Relaxed structures from a DFT study of atomic N adsorbed on bare IrO2(110)

They can include metastable forms and reference structures, such as a clean host or a free molecule. Learned potentials proposed many of the starting structures, and made any amorphous part.

A slab (Ir36NO72), relaxed in r2SCAN+rVV10 with the first 36 atoms held:
109
Lattice="11.395 0 0 -4.3741 10.5221 0 0 0 26" pbc="T T F"
O 0 0 5
O 8.767 1.754 5
O 6.139 3.507 5
O 3.51 5.261 5
O 0.882 7.015 5
O -1.746 8.768 5
O 2.398 0.747 6.21
Ir 4.383 0.877 6.21
Ir 10.081 0.877 6.21
O 6.369 1.006 6.21
O -0.23 2.501 6.21
Ir 1.755 2.631 6.21
Ir 7.453 2.631 6.21
O 3.741 2.76 6.21
O 8.537 4.255 6.21
Ir -0.873 4.384 6.21
Ir 4.824 4.384 6.21
O 1.113 4.513 6.21
O 5.908 6.008 6.21
Ir 2.196 6.138 6.21
Ir 7.894 6.138 6.21
O -1.516 6.267 6.21
O 3.28 7.762 6.21
Ir -0.432 7.891 6.21
Ir 5.266 7.891 6.21
O 7.251 8.021 6.21
O 0.652 9.516 6.21
Ir -3.06 9.645 6.21
Ir 2.638 9.645 6.21
O 4.623 9.774 6.21
O 0 0 7.419
O 8.767 1.754 7.419
O 6.139 3.507 7.419
O 3.51 5.261 7.419
O 0.882 7.015 7.419
O -1.746 8.768 7.419
O 4.247 0.667 8.123
O 1.622 2.439 8.123
O -1.001 4.192 8.127
O 7.769 5.942 8.123
O 5.125 7.687 8.123
O 2.491 9.426 8.127
O 6.74 1.56 9.268
Ir 3.029 1.692 9.334
O 4.114 3.317 9.265
Ir 0.4 3.45 9.345
O 1.488 5.074 9.311
Ir 9.172 5.202 9.346
O -1.14 6.827 9.309
Ir 6.54 6.954 9.334
O 7.622 8.581 9.265
Ir 3.907 8.705 9.344
O 4.989 10.331 9.268
Ir 1.282 10.456 9.344
O 1.941 0.068 9.432
Ir 8.723 1.691 9.362
O -0.687 1.824 9.434
Ir 6.098 3.442 9.358
O 8.084 3.575 9.435
Ir 3.472 5.196 9.368
O 5.456 5.326 9.43
Ir 0.842 6.952 9.427
Ir -1.788 8.706 9.363
Ir 6.974 10.461 9.358
O 2.828 7.078 9.473
O 0.196 8.835 9.472
O 4.437 0.967 10.553
O 1.807 2.705 10.553
O -0.816 4.472 10.572
O 7.949 6.222 10.555
O 5.329 7.977 10.551
O 2.684 9.716 10.567
O 8.663 1.613 11.308
O 6.045 3.36 11.302
O 3.429 5.103 11.292
O -1.865 8.633 11.295
O 6.906 10.39 11.302
O 0.777 6.882 11.469
Ir 1.643 2.47 12.446
Ir 5.155 7.74 12.447
O 2.286 0.598 12.493
Ir 4.274 0.723 12.454
Ir 9.963 0.729 12.539
O -0.342 2.352 12.507
Ir 7.347 2.475 12.539
O 8.428 4.105 12.51
Ir -0.985 4.231 12.478
Ir 4.733 4.215 12.532
O 5.801 5.856 12.493
Ir 7.779 5.98 12.452
Ir -3.199 9.507 12.532
Ir 2.525 9.491 12.479
O 6.259 0.856 12.586
O 3.635 2.604 12.574
O 3.199 7.617 12.595
Ir -0.627 7.792 12.623
O 7.135 7.871 12.575
O 0.532 9.384 12.595
O 4.513 9.626 12.584
O 1.009 4.329 12.666
Ir 2.142 5.946 12.692
O -1.651 6.117 12.667
O 8.67 1.624 13.707
O 6.055 3.372 13.701
O 3.502 5.063 13.749
O -1.924 8.685 13.732
O 6.915 10.4 13.701
N 1.338 6.515 14.288
O 0.308 7.204 14.283

A slab (Ir36NO72), relaxed in r2SCAN+rVV10 with the first 36 atoms held:
109
Lattice="11.395 0 0 -4.3741 10.5221 0 0 0 26" pbc="T T F"
O 0 0 5
O 8.767 1.754 5
O 6.139 3.507 5
O 3.51 5.261 5
O 0.882 7.015 5
O -1.746 8.768 5
O 2.398 0.747 6.21
Ir 4.383 0.877 6.21
Ir 10.081 0.877 6.21
O 6.369 1.006 6.21
O -0.23 2.501 6.21
Ir 1.755 2.631 6.21
Ir 7.453 2.631 6.21
O 3.741 2.76 6.21
O 8.537 4.255 6.21
Ir -0.873 4.384 6.21
Ir 4.824 4.384 6.21
O 1.113 4.513 6.21
O 5.908 6.008 6.21
Ir 2.196 6.138 6.21
Ir 7.894 6.138 6.21
O -1.516 6.267 6.21
O 3.28 7.762 6.21
Ir -0.432 7.891 6.21
Ir 5.266 7.891 6.21
O 7.251 8.021 6.21
O 0.652 9.516 6.21
Ir -3.06 9.645 6.21
Ir 2.638 9.645 6.21
O 4.623 9.774 6.21
O 0 0 7.419
O 8.767 1.754 7.419
O 6.139 3.507 7.419
O 3.51 5.261 7.419
O 0.882 7.015 7.419
O -1.746 8.768 7.419
O 4.246 0.668 8.124
O 1.621 2.422 8.126
O -1.004 4.188 8.128
O 7.786 5.977 8.135
O 5.139 7.691 8.115
O 2.534 9.501 8.12
O 6.751 1.566 9.285
Ir 3.036 1.698 9.342
O 4.122 3.32 9.281
Ir 0.408 3.451 9.342
O 1.492 5.075 9.281
O -1.14 6.828 9.298
Ir 6.531 6.957 9.345
O 7.62 8.578 9.306
Ir 3.915 8.706 9.322
O 5.008 10.324 9.288
Ir 1.285 10.467 9.338
O 1.952 0.069 9.445
Ir 8.737 1.688 9.37
O -0.673 1.822 9.444
Ir 6.109 3.444 9.366
O 8.094 3.575 9.434
Ir 3.476 5.2 9.364
Ir 9.172 5.207 9.351
O 5.461 5.322 9.416
Ir 0.844 6.954 9.369
O 2.824 7.085 9.41
Ir -1.784 8.706 9.379
O 0.202 8.839 9.439
Ir 6.99 10.459 9.376
O 5.185 7.832 10.536
O 2.701 9.72 10.549
O 4.458 0.969 10.556
O 1.831 2.741 10.557
O -0.804 4.478 10.56
O 7.935 6.211 10.581
O 8.704 1.596 11.32
O 6.079 3.361 11.317
O 3.441 5.133 11.318
O 0.811 6.88 11.323
O -1.824 8.626 11.333
O 6.964 10.369 11.328
O 5.857 5.862 12.443
O 2.368 0.656 12.514
Ir 4.334 0.746 12.458
O -0.285 2.372 12.495
Ir 1.704 2.505 12.46
Ir 7.401 2.483 12.55
O 8.492 4.079 12.491
Ir -0.939 4.243 12.459
Ir 4.767 4.25 12.54
Ir 7.825 6.01 12.503
O 3.211 7.623 12.542
Ir 5.258 7.736 12.497
O 0.606 9.382 12.504
Ir 2.594 9.491 12.455
Ir 10.028 0.737 12.555
O 6.322 0.856 12.589
O 3.69 2.632 12.598
O 1.046 4.387 12.596
Ir 2.135 6.013 12.557
O -1.591 6.134 12.638
Ir -0.494 7.756 12.562
Ir -3.109 9.517 12.583
O 4.591 9.618 12.609
N 7.197 7.875 12.851
O 8.724 1.633 13.714
O 6.1 3.393 13.701
O 3.467 5.145 13.703
O 0.832 6.899 13.72
O -1.738 8.717 13.727
O 7.022 10.495 13.716
O 6.56 7.765 14.068

A slab (Ir36NO72), relaxed in r2SCAN+rVV10 with the first 36 atoms held:
109
Lattice="11.395 0 0 -4.3741 10.5221 0 0 0 26" pbc="T T F"
O 0 0 5
O 8.767 1.754 5
O 6.139 3.507 5
O 3.51 5.261 5
O 0.882 7.015 5
O -1.746 8.768 5
O 2.398 0.747 6.21
Ir 4.383 0.877 6.21
Ir 10.081 0.877 6.21
O 6.369 1.006 6.21
O -0.23 2.501 6.21
Ir 1.755 2.631 6.21
Ir 7.453 2.631 6.21
O 3.741 2.76 6.21
O 8.537 4.255 6.21
Ir -0.873 4.384 6.21
Ir 4.824 4.384 6.21
O 1.113 4.513 6.21
O 5.908 6.008 6.21
Ir 2.196 6.138 6.21
Ir 7.894 6.138 6.21
O -1.516 6.267 6.21
O 3.28 7.762 6.21
Ir -0.432 7.891 6.21
Ir 5.266 7.891 6.21
O 7.251 8.021 6.21
O 0.652 9.516 6.21
Ir -3.06 9.645 6.21
Ir 2.638 9.645 6.21
O 4.623 9.774 6.21
O 0 0 7.419
O 8.767 1.754 7.419
O 6.139 3.507 7.419
O 3.51 5.261 7.419
O 0.882 7.015 7.419
O -1.746 8.768 7.419
O 4.249 0.678 8.126
O 1.642 2.468 8.13
O -0.999 4.197 8.126
O 7.786 5.974 8.13
O 5.131 7.692 8.126
O 2.503 9.445 8.126
O 6.743 1.57 9.279
Ir 3.032 1.698 9.34
O 4.116 3.324 9.289
O 1.476 5.078 9.3
O -1.136 6.821 9.3
Ir 6.541 6.96 9.34
O 7.626 8.585 9.289
Ir 3.914 8.714 9.344
O 4.998 10.338 9.279
Ir 1.286 10.467 9.344
O 1.948 0.072 9.436
Ir 8.726 1.695 9.362
O -0.683 1.827 9.419
Ir 0.385 3.462 9.354
Ir 6.101 3.452 9.366
O 8.086 3.579 9.419
Ir 3.468 5.203 9.371
Ir 9.186 5.193 9.354
O 5.456 5.335 9.436
Ir 0.845 6.961 9.369
O 2.83 7.089 9.44
Ir -1.785 8.708 9.371
O 0.201 8.843 9.44
Ir 6.983 10.467 9.367
O 4.447 0.97 10.562
O 1.797 2.705 10.552
O -0.901 4.343 10.607
O 7.946 6.205 10.551
O 5.327 7.987 10.562
O 2.705 9.747 10.565
O 8.666 1.606 11.309
O 6.053 3.382 11.317
O 3.425 5.14 11.32
O 0.812 6.912 11.316
O -1.829 8.645 11.32
O 6.934 10.397 11.317
O -0.328 2.379 12.432
Ir 1.667 2.499 12.447
O 8.458 4.12 12.429
Ir 7.802 6.009 12.445
O 2.314 0.623 12.528
Ir 4.291 0.749 12.469
Ir 9.98 0.74 12.539
Ir 7.361 2.488 12.538
O 1.013 4.395 12.533
O 5.822 5.886 12.528
Ir 2.114 6.027 12.543
O -1.591 6.132 12.531
O 3.202 7.645 12.545
Ir -0.506 7.776 12.543
Ir 5.178 7.76 12.469
O 0.57 9.401 12.545
Ir 2.548 9.517 12.477
O 6.273 0.875 12.613
O 3.651 2.629 12.603
Ir 4.736 4.254 12.551
O 7.161 7.89 12.603
Ir -3.15 9.516 12.551
O 4.534 9.639 12.613
Ir -0.962 4.255 12.743
O 8.692 1.645 13.702
O 6.079 3.405 13.705
O 3.433 5.157 13.707
O 0.806 6.904 13.707
O -1.815 8.659 13.707
O 6.946 10.43 13.706
N -1.018 4.17 14.406

A slab (Ir36NO72), relaxed in rev-vdW-DF2 with the first 36 atoms held:
109
Lattice="11.4679 0 0 -4.4021 10.5894 0 0 0 26.1664" pbc="T T F"
O 0 0 5.032
O 8.823 1.765 5.032
O 6.178 3.529 5.032
O 3.533 5.295 5.032
O 0.888 7.06 5.032
O -1.757 8.824 5.032
O 2.413 0.752 6.25
Ir 4.411 0.883 6.25
Ir 10.146 0.883 6.25
O 6.41 1.012 6.25
O -0.232 2.517 6.25
Ir 1.766 2.648 6.25
Ir 7.501 2.648 6.25
O 3.765 2.778 6.25
O 8.592 4.282 6.25
Ir -0.879 4.412 6.25
Ir 4.855 4.412 6.25
O 1.12 4.542 6.25
O 5.946 6.046 6.25
Ir 2.21 6.177 6.25
Ir 7.944 6.177 6.25
O -1.526 6.307 6.25
O 3.301 7.812 6.25
Ir -0.435 7.941 6.25
Ir 5.3 7.941 6.25
O 7.297 8.072 6.25
O 0.656 9.577 6.25
Ir -3.08 9.707 6.25
Ir 2.655 9.707 6.25
O 4.653 9.837 6.25
O 0 0 7.467
O 8.823 1.765 7.467
O 6.178 3.529 7.467
O 3.533 5.295 7.467
O 0.888 7.06 7.467
O -1.757 8.824 7.467
O 4.25 0.636 8.189
O 1.608 2.419 8.189
O -1.034 4.18 8.194
O 7.794 5.944 8.189
O 5.134 7.701 8.189
O 2.485 9.453 8.194
O 6.769 1.55 9.313
O 4.127 3.318 9.31
O 7.657 8.615 9.311
O 5.008 10.377 9.313
Ir 3.034 1.682 9.401
Ir 8.764 1.681 9.425
Ir 6.124 3.444 9.421
Ir 0.388 3.451 9.412
O 1.483 5.086 9.358
Ir 3.48 5.209 9.431
Ir 9.216 5.214 9.412
O -1.16 6.85 9.356
Ir 6.567 6.978 9.402
Ir -1.813 8.741 9.426
Ir 3.917 8.74 9.411
Ir 1.276 10.502 9.411
Ir 7.005 10.507 9.421
O 1.938 0.047 9.517
O -0.706 1.814 9.519
O 8.121 3.576 9.52
O 5.477 5.338 9.514
Ir 0.833 6.976 9.491
O 2.831 7.103 9.558
O 0.183 8.87 9.557
O 4.454 0.955 10.626
O 1.81 2.71 10.626
O -0.832 4.483 10.644
O 7.989 6.247 10.628
O 5.351 8.011 10.624
O 2.69 9.762 10.638
O 8.694 1.587 11.386
O 6.059 3.345 11.379
O 3.427 5.1 11.37
O -1.902 8.652 11.373
O 6.926 10.419 11.379
O 0.759 6.891 11.549
Ir 1.624 2.445 12.542
Ir 7.8 5.978 12.548
Ir 5.158 7.748 12.544
O 2.275 0.566 12.604
Ir 4.273 0.685 12.55
Ir 9.998 0.692 12.625
O -0.369 2.331 12.62
Ir 7.366 2.448 12.626
O 8.458 4.095 12.623
Ir -1.019 4.217 12.572
Ir 4.735 4.2 12.619
O 5.814 5.857 12.605
Ir -3.248 9.526 12.619
Ir 2.512 9.509 12.574
O 6.268 0.814 12.693
O 3.627 2.574 12.68
O 3.194 7.63 12.705
Ir -0.657 7.8 12.71
O 7.148 7.876 12.68
O 0.509 9.407 12.701
O 4.51 9.642 12.69
O 0.984 4.312 12.768
Ir 2.127 5.941 12.778
O -1.691 6.112 12.767
O 8.696 1.59 13.802
O 6.065 3.348 13.793
O 3.496 5.05 13.844
O -1.968 8.698 13.825
O 6.929 10.422 13.794
N 1.317 6.512 14.387
O 0.281 7.205 14.385

A slab (Ir36NO72), relaxed in vdW-DF2 with the first 36 atoms held:
109
Lattice="11.7722 0 0 -4.5189 10.8703 0 0 0 26.8606" pbc="T T F"
O 0 0 5.165
O 9.057 1.812 5.165
O 6.342 3.623 5.165
O 3.626 5.435 5.165
O 0.911 7.247 5.165
O -1.804 9.058 5.165
O 2.477 0.772 6.416
Ir 4.528 0.906 6.416
Ir 10.415 0.906 6.416
O 6.58 1.039 6.416
O -0.238 2.584 6.416
Ir 1.813 2.718 6.416
Ir 7.7 2.718 6.416
O 3.865 2.851 6.416
O 8.82 4.396 6.416
Ir -0.902 4.529 6.416
Ir 4.984 4.529 6.416
O 1.15 4.662 6.416
O 6.104 6.207 6.416
Ir 2.269 6.341 6.416
Ir 8.155 6.341 6.416
O -1.566 6.474 6.416
O 3.389 8.019 6.416
Ir -0.446 8.152 6.416
Ir 5.44 8.152 6.416
O 7.491 8.287 6.416
O 0.674 9.831 6.416
Ir -3.161 9.964 6.416
Ir 2.725 9.964 6.416
O 4.776 10.098 6.416
O 0 0 7.665
O 9.057 1.812 7.665
O 6.342 3.623 7.665
O 3.626 5.435 7.665
O 0.911 7.247 7.665
O -1.804 9.058 7.665
O 4.392 0.697 8.413
O 1.682 2.527 8.413
O -1.03 4.338 8.419
O 8.029 6.147 8.414
O 5.299 7.949 8.414
O 2.58 9.748 8.419
O 6.964 1.613 9.588
O 4.252 3.427 9.585
O 1.538 5.243 9.634
O -1.176 7.054 9.632
O 7.874 8.866 9.586
O 5.155 10.675 9.587
Ir 3.131 1.75 9.662
Ir 9.014 1.75 9.68
Ir 0.415 3.568 9.672
Ir 6.303 3.559 9.677
Ir 3.59 5.37 9.69
Ir 9.477 5.377 9.672
Ir 0.872 7.186 9.75
Ir 6.757 7.187 9.662
Ir -1.845 8.997 9.682
Ir 4.037 8.996 9.671
Ir 1.326 10.805 9.671
Ir 7.207 10.811 9.677
O 2.007 0.074 9.756
O -0.707 1.888 9.757
O 8.355 3.697 9.759
O 5.64 5.505 9.753
O 2.924 7.317 9.801
O 0.206 9.131 9.799
O 4.575 0.983 10.923
O 1.858 2.783 10.924
O -0.85 4.608 10.94
O 8.202 6.414 10.925
O 5.494 8.226 10.922
O 2.763 10.025 10.936
O 8.961 1.684 11.698
O 6.257 3.487 11.69
O 3.56 5.287 11.678
O -1.919 8.939 11.684
O 7.145 10.75 11.691
O 0.813 7.129 11.874
Ir 4.425 0.763 12.906
Ir 1.707 2.57 12.898
Ir -1.007 4.388 12.928
Ir 8.047 6.196 12.904
Ir 5.335 8.013 12.9
Ir 2.619 9.822 12.93
O 2.372 0.642 12.974
Ir 10.302 0.77 12.98
O -0.341 2.451 12.988
Ir 7.602 2.572 12.981
O 3.764 2.701 13.037
O 8.722 4.263 12.991
Ir 4.903 4.369 12.972
O 6.01 6.07 12.974
O 7.376 8.146 13.037
Ir -3.298 9.841 12.974
O 4.668 9.957 13.048
O 6.475 0.895 13.051
O 1.05 4.484 13.13
Ir 2.227 6.156 13.137
O -1.698 6.336 13.122
O 3.32 7.89 13.076
Ir -0.64 8.07 13.059
O 0.559 9.717 13.066
O 8.963 1.688 14.179
O 6.264 3.49 14.169
O 3.63 5.239 14.219
O -1.982 8.985 14.197
O 7.148 10.755 14.171
N 1.387 6.742 14.78
O 0.348 7.436 14.781

A slab (Ir36NO72), relaxed in RPBE with the first 36 atoms held:
109
Lattice="11.5876 0 0 -4.448 10.6999 0 0 0 26.4394" pbc="T T F"
O 0 0 5.085
O 8.915 1.784 5.085
O 6.243 3.566 5.085
O 3.569 5.35 5.085
O 0.897 7.134 5.085
O -1.776 8.916 5.085
O 2.438 0.76 6.315
Ir 4.457 0.892 6.315
Ir 10.251 0.892 6.315
O 6.477 1.023 6.315
O -0.234 2.543 6.315
Ir 1.785 2.675 6.315
Ir 7.579 2.675 6.315
O 3.804 2.807 6.315
O 8.681 4.327 6.315
Ir -0.888 4.458 6.315
Ir 4.905 4.458 6.315
O 1.132 4.589 6.315
O 6.008 6.109 6.315
Ir 2.233 6.242 6.315
Ir 8.027 6.242 6.315
O -1.542 6.373 6.315
O 3.335 7.893 6.315
Ir -0.439 8.024 6.315
Ir 5.355 8.024 6.315
O 7.373 8.157 6.315
O 0.663 9.677 6.315
Ir -3.112 9.808 6.315
Ir 2.683 9.808 6.315
O 4.701 9.939 6.315
O 0 0 7.544
O 8.915 1.784 7.544
O 6.243 3.566 7.544
O 3.569 5.35 7.544
O 0.897 7.134 7.544
O -1.776 8.916 7.544
O 4.338 0.708 8.277
O 1.671 2.511 8.277
O -0.999 4.292 8.282
O 7.919 6.074 8.277
O 5.231 7.846 8.277
O 2.553 9.616 8.282
O 6.866 1.604 9.457
Ir 3.092 1.738 9.507
Ir 8.882 1.738 9.532
O 4.197 3.39 9.454
Ir 0.419 3.527 9.517
Ir 6.214 3.519 9.528
O 1.525 5.178 9.503
Ir 3.544 5.301 9.542
Ir 9.339 5.308 9.517
O -1.147 6.96 9.5
Ir 6.661 7.09 9.507
O 7.761 8.744 9.455
Ir -1.806 8.871 9.535
Ir 3.983 8.87 9.516
O 5.085 10.524 9.456
Ir 1.315 10.65 9.516
Ir 7.104 10.657 9.528
O 1.985 0.087 9.587
O -0.687 1.873 9.589
O 8.233 3.653 9.59
O 5.561 5.433 9.584
Ir 0.868 7.088 9.6
O 2.887 7.215 9.632
O 0.212 9.001 9.629
O 4.507 0.974 10.749
O 1.835 2.748 10.75
O 5.412 8.104 10.748
O -0.831 4.545 10.766
O 8.079 6.322 10.751
O 2.723 9.873 10.763
O 8.841 1.688 11.523
O 6.18 3.464 11.516
O 3.524 5.236 11.506
O -1.866 8.83 11.512
O 7.054 10.613 11.516
O 0.819 7.046 11.703
Ir 4.378 0.784 12.697
Ir 1.702 2.562 12.689
Ir -0.969 4.352 12.719
Ir 7.943 6.131 12.694
Ir 5.273 7.92 12.691
Ir 2.599 9.699 12.721
O 2.359 0.666 12.781
Ir 10.162 0.79 12.781
O -0.312 2.447 12.795
Ir 7.504 2.564 12.782
O 3.725 2.688 12.838
O 8.608 4.23 12.798
Ir 4.848 4.334 12.775
O 5.938 6.01 12.781
O 7.281 8.047 12.838
Ir -3.224 9.719 12.777
O 4.615 9.83 12.849
O 6.392 0.91 12.852
O 1.052 4.442 12.935
Ir 2.213 6.092 12.948
O -1.652 6.265 12.928
O 3.292 7.802 12.886
Ir -0.609 7.976 12.872
O 0.574 9.599 12.878
O 8.844 1.692 13.964
O 6.187 3.467 13.954
O 3.598 5.186 14.009
O -1.935 8.878 13.988
O 7.056 10.618 13.956
N 1.391 6.663 14.561
O 0.352 7.357 14.562

A slab (Ir36NO72), relaxed in rev-vdW-DF2 with the first 36 atoms held:
109
Lattice="11.4679 0 0 -4.4021 10.5894 0 0 0 26.1664" pbc="T T F"
O 0 0 5.032
O 8.823 1.765 5.032
O 6.178 3.529 5.032
O 3.533 5.295 5.032
O 0.888 7.06 5.032
O -1.757 8.824 5.032
O 2.413 0.752 6.25
Ir 4.411 0.883 6.25
Ir 10.146 0.883 6.25
O 6.41 1.012 6.25
O -0.232 2.517 6.25
Ir 1.766 2.648 6.25
Ir 7.501 2.648 6.25
O 3.765 2.778 6.25
O 8.592 4.282 6.25
Ir -0.879 4.412 6.25
Ir 4.855 4.412 6.25
O 1.12 4.542 6.25
O 5.946 6.046 6.25
Ir 2.21 6.177 6.25
Ir 7.944 6.177 6.25
O -1.526 6.307 6.25
O 3.301 7.812 6.25
Ir -0.435 7.941 6.25
Ir 5.3 7.941 6.25
O 7.297 8.072 6.25
O 0.656 9.577 6.25
Ir -3.08 9.707 6.25
Ir 2.655 9.707 6.25
O 4.653 9.837 6.25
O 0 0 7.467
O 8.823 1.765 7.467
O 6.178 3.529 7.467
O 3.533 5.295 7.467
O 0.888 7.06 7.467
O -1.757 8.824 7.467
O 4.245 0.633 8.191
O 1.605 2.404 8.19
O -1.039 4.175 8.19
O 7.782 5.934 8.191
O 5.142 7.702 8.19
O 2.492 9.464 8.19
O 6.768 1.55 9.32
O 4.124 3.314 9.32
O 1.48 5.08 9.317
O -1.164 6.847 9.33
O 7.657 8.612 9.33
O 5.011 10.376 9.317
Ir 3.032 1.679 9.408
Ir 8.765 1.679 9.43
Ir 0.387 3.445 9.406
Ir 6.12 3.443 9.429
Ir 3.476 5.207 9.43
Ir 9.209 5.211 9.409
Ir 0.833 6.972 9.432
Ir 6.567 6.974 9.409
Ir -1.814 8.739 9.441
Ir 3.92 8.739 9.406
Ir 1.275 10.503 9.408
Ir 7.007 10.504 9.432
O 1.939 0.043 9.538
O -0.706 1.809 9.524
O 8.118 3.574 9.528
O 5.475 5.338 9.528
O 2.829 7.102 9.524
O 0.184 8.867 9.538
O 4.453 0.944 10.632
O 1.811 2.718 10.63
O -0.835 4.477 10.631
O 7.993 6.249 10.635
O 5.343 8.006 10.631
O 2.703 9.775 10.63
O 8.701 1.578 11.394
O 6.054 3.343 11.394
O 3.408 5.11 11.394
O 0.783 6.86 11.388
O -1.878 8.642 11.423
O 6.922 10.415 11.388
Ir 4.28 0.685 12.563
Ir 10.005 0.678 12.639
O -0.359 2.319 12.63
Ir 1.631 2.441 12.555
Ir 7.364 2.443 12.633
O 8.462 4.082 12.623
Ir -1.016 4.201 12.552
Ir 4.72 4.207 12.633
O 5.812 5.85 12.623
Ir 2.077 5.968 12.639
Ir 7.802 5.963 12.562
O 3.168 7.618 12.63
Ir 5.158 7.734 12.553
Ir 2.517 9.503 12.555
O 2.29 0.566 12.672
O 6.276 0.807 12.695
O 3.627 2.574 12.695
O 0.98 4.333 12.705
O -1.669 6.084 12.734
Ir -0.565 7.731 12.676
O 7.148 7.853 12.735
O 0.533 9.391 12.672
Ir -3.224 9.505 12.676
O 4.513 9.627 12.705
O 8.7 1.582 13.802
O 6.057 3.347 13.804
O 3.412 5.111 13.801
O 0.781 6.862 13.821
O 6.925 10.414 13.821
N -1.886 8.63 13.879
O -1.859 8.671 15.081

A slab (Ir36NO72), relaxed in vdW-DF2 with the first 36 atoms held:
109
Lattice="11.7722 0 0 -4.5189 10.8703 0 0 0 26.8606" pbc="T T F"
O 0 0 5.165
O 9.057 1.812 5.165
O 6.342 3.623 5.165
O 3.626 5.435 5.165
O 0.911 7.247 5.165
O -1.804 9.058 5.165
O 2.477 0.772 6.416
Ir 4.528 0.906 6.416
Ir 10.415 0.906 6.416
O 6.58 1.039 6.416
O -0.238 2.584 6.416
Ir 1.813 2.718 6.416
Ir 7.7 2.718 6.416
O 3.865 2.851 6.416
O 8.82 4.396 6.416
Ir -0.902 4.529 6.416
Ir 4.984 4.529 6.416
O 1.15 4.662 6.416
O 6.104 6.207 6.416
Ir 2.269 6.341 6.416
Ir 8.155 6.341 6.416
O -1.566 6.474 6.416
O 3.389 8.019 6.416
Ir -0.446 8.152 6.416
Ir 5.44 8.152 6.416
O 7.491 8.287 6.416
O 0.674 9.831 6.416
Ir -3.161 9.964 6.416
Ir 2.725 9.964 6.416
O 4.776 10.098 6.416
O 0 0 7.665
O 9.057 1.812 7.665
O 6.342 3.623 7.665
O 3.626 5.435 7.665
O 0.911 7.247 7.665
O -1.804 9.058 7.665
O 4.388 0.695 8.415
O 1.678 2.513 8.415
O -1.036 4.331 8.415
O 8.02 6.138 8.416
O 5.308 7.952 8.415
O 2.588 9.761 8.415
O 6.962 1.614 9.596
O 4.249 3.424 9.596
O 1.535 5.237 9.593
O -1.18 7.051 9.609
O 7.875 8.864 9.609
O 5.158 10.675 9.593
Ir 3.129 1.748 9.668
Ir 9.013 1.748 9.685
Ir 0.414 3.561 9.666
Ir 6.299 3.559 9.685
Ir 3.585 5.37 9.685
Ir 9.471 5.375 9.669
Ir 0.872 7.181 9.689
Ir 6.758 7.185 9.669
Ir -1.846 8.996 9.701
Ir 4.041 8.996 9.666
Ir 1.325 10.807 9.668
Ir 7.208 10.809 9.688
O 2.007 0.071 9.777
O -0.708 1.884 9.761
O 8.351 3.696 9.765
O 5.638 5.506 9.765
O 2.923 7.316 9.761
O 0.207 9.128 9.777
O 4.571 0.97 10.928
O 1.862 2.793 10.927
O -0.855 4.6 10.928
O 8.208 6.42 10.932
O 5.487 8.223 10.928
O 2.776 10.038 10.927
O 8.965 1.674 11.705
O 6.25 3.485 11.706
O 3.536 5.297 11.705
O 0.842 7.093 11.698
O -1.893 8.924 11.744
O 7.138 10.747 11.698
Ir 4.433 0.763 12.918
Ir 1.713 2.566 12.91
Ir -1.004 4.373 12.907
Ir 8.048 6.179 12.917
Ir 5.335 7.998 12.907
Ir 2.623 9.813 12.91
O 2.388 0.641 13.04
Ir 10.307 0.756 12.992
O -0.331 2.44 12.998
Ir 7.597 2.567 12.988
O 8.724 4.249 12.991
Ir 4.885 4.377 12.988
O 6.005 6.063 12.991
Ir 2.173 6.184 12.992
O 3.292 7.878 12.998
Ir -0.535 7.991 13.03
O 0.587 9.697 13.04
Ir -3.276 9.82 13.03
O 6.481 0.888 13.052
O 3.763 2.701 13.052
O 1.045 4.506 13.06
O -1.673 6.304 13.093
O 7.376 8.121 13.093
O 4.672 9.941 13.06
O 8.967 1.679 14.178
O 6.253 3.49 14.182
O 3.539 5.301 14.178
O 0.84 7.097 14.197
O 7.143 10.747 14.197
N -1.902 8.91 14.27
O -1.893 8.925 15.476
